Computed values

MoNTa (11-20) in R3m, film thickness 5.9 Å by rev-vdW-DF2 => calculated electronic band gap 0.0 eV
MgRhSi2 (010) in Cmcm, film thickness 4.5 Å by HSE06 => calculated electronic band gap 0.0 eV